Computed values

| Compound | Symmetry | Case | Method | Remark | Result |
|---|---|---|---|---|---|
| MgCdTe₂ | #38 | at 300 K | r²SCAN+rVV10 | - | median free path of the heat carriers 51 nm; median phonon group velocity (heat-carrying modes) 1.3 km s⁻¹; median phonon lifetime (heat-carrying modes) 41 ps |
| Ge₃SiO₈ | #154 | at 300 K | DFT (r2SCAN) | - | phonon frequency below which 50% of the heat is carried 49 cm^-1; phonon frequency below which 90% of the heat is carried 145 cm^-1 |
| Ca3TaN3 | Cmcm | - | DFT (r2SCAN) | - | high-frequency dielectric constant ε∞ 8.70; ionic part of the relative permittivity 9.42; refractive index 2.95; optical birefringence 1.533; sub-bandgap reflectance 0.244; electronic polarizability αe 20.5 Å³ per formula unit |
| BiMg₂O₄ | #227 | - | DFT (r2SCAN) | - | one-dimensional rms displacement of Bi atoms at 0 K 0.030 angstrom; one-dimensional rms displacement of Mg atoms at 0 K 0.050 angstrom; one-dimensional rms displacement of O atoms at 0 K 0.057 angstrom |
| orthorhombic BaGe₂ | - | at 300 K | DFT (r2SCAN) | - | κ_lat (a axis) 0.92 W m-1 K-1; lattice thermal conductivity along [010] 1.2 W m-1 K-1; lattice part of the thermal conductivity along c 1.1 W m-1 K-1 |
| Cu₂MgTiS₄ | #121 | - | DFT (r2SCAN) | - | highest infrared-active longitudinal optical mode frequency 454 cm^-1 |
| chalcopyrite ZnSnN₂ | - | free holes | r²SCAN+SOC | The undoped crystal's own electrons and holes change the coefficient by 10 μV/K or more up to 10¹⁹ per cm³ at 600 K and up to 10²⁰ at 900 K, and the second set's often at heavier doping and lower temperature too. Those values, of which some even have their sign reversed, hang on the gap, and on giving electrons and holes the same relaxation time. r2SCAN usually makes a gap too narrow. HSE06 gives these bands a gap of 1.18 eV | thermopower at 300 K for a doping level of 1e+18 cm⁻³ 630 μV K⁻¹; thermopower at 300 K for a doping level of 1e+19 cm⁻³ 433 μV K⁻¹; thermopower at 300 K for a doping level of 1e+20 cm⁻³ 241 μV K⁻¹; thermopower at 300 K for a doping level of 1e+21 cm⁻³ 84 μV K⁻¹ |
| MnC6N2H4Br2 | P21 | - | r²SCAN+rVV10 and HSE06 | - | static dielectric constant κ 4.9 |
| pyrargyrite (Ag₃SbS₃) | - | free holes | r²SCAN+SOC | The undoped crystal's own electrons and holes change the coefficient by 10 μV/K or more up to 10¹⁸ per cm³ at 900 K, and the second set's often at heavier doping and lower temperature too. Those values hang on the gap, and on giving electrons and holes the same relaxation time. r2SCAN usually makes a gap too narrow. HSE06 gives these bands a gap of 1.44 eV | thermopower at 600 K for a doping level of 1e+18 cm⁻³ 494 μV K⁻¹; thermopower at 600 K for a doping level of 1e+19 cm⁻³ 299 μV K⁻¹; thermopower at 600 K for a doping level of 1e+20 cm⁻³ 126 μV K⁻¹ |
| CaCu₂GeS₄ | #121 | - | DFT (r2SCAN) | signs depend on the cell's orientation | NLO coefficient d14 -18.6 pm/V |
| ScAlCO | #166 | - | DFT (r2SCAN) | - | hull distance 15 meV atom⁻¹; cohesive energy Ec 6.43 eV atom⁻¹; crystal density 3.58 g/cc |
| CsSmMnSe3 | Cmcm | - | r²SCAN+rVV10 | - | vibrational Helmholtz energy A_vib at 50 K 21 meV atom⁻¹; vibrational Helmholtz energy A_vib at 100 K 15 meV atom⁻¹; vibrational Helmholtz energy A_vib at 200 K -13 meV atom⁻¹; vibrational Helmholtz energy A_vib at 298 K -51 meV atom⁻¹; vibrational Helmholtz energy A_vib at 600 K -214 meV atom⁻¹; vibrational Helmholtz energy A_vib at 1000 K -489 meV atom⁻¹ |
| Cu₂SiSeS₂ | #44 | - | DFT (r2SCAN) | - | vibrational Helmholtz energy A_vib at 50 K 40 meV atom⁻¹; vibrational Helmholtz energy A_vib at 100 K 37 meV atom⁻¹; vibrational Helmholtz energy A_vib at 200 K 20 meV atom⁻¹; vibrational Helmholtz energy A_vib at 298 K -7 meV atom⁻¹; vibrational Helmholtz energy A_vib at 600 K -129 meV atom⁻¹; vibrational Helmholtz energy A_vib at 1000 K -350 meV atom⁻¹ |
| InGa₂As₃ | #9 | - | r²SCAN+SOC | The undoped crystal's own electrons and holes change the coefficient by 10 μV/K or more up to 10¹⁸ per cm³ at 900 K, and the second set's often at heavier doping and lower temperature too. Those values hang on the gap, and on giving electrons and holes the same relaxation time. r2SCAN usually makes a gap too narrow. HSE06 gives these bands a gap of 0.91 eV | electrical conductivity per relaxation time σ/τ of the undoped material at 300 K 1.9e-05 ×10¹⁸ per Ω m s; electrical conductivity per relaxation time σ/τ of the undoped material at 600 K 0.013 ×10¹⁸ per Ω m s; electrical conductivity per relaxation time σ/τ of the undoped material at 900 K 0.14 ×10¹⁸ per Ω m s |
| hexagonal Pr(OH)₃ | - | free holes | r²SCAN+SOC | - | thermopower at 300 K for a doping level of 1e+18 cm⁻³ 540 μV K⁻¹; thermopower at 300 K for a doping level of 1e+19 cm⁻³ 343 μV K⁻¹; thermopower at 300 K for a doping level of 1e+20 cm⁻³ 162 μV K⁻¹; thermopower at 300 K for a doping level of 1e+21 cm⁻³ 59 μV K⁻¹ |
| α-B₂O₃ | #152 | at 600 K | DFT (r2SCAN) | - | median free path of the heat carriers 3.3 nm; median phonon group velocity (heat-carrying modes) 3.6 km s⁻¹; median phonon lifetime (heat-carrying modes) 1.1 ps |